{"formula": "InIrPdCa2", "sg": "Pmmn, no. 59", "case": "2 + 2 superlattice", "xc": "r2SCAN meta-GGA", "mean distance from Pd to its 3 nearest neighbours [Å]": 2.704}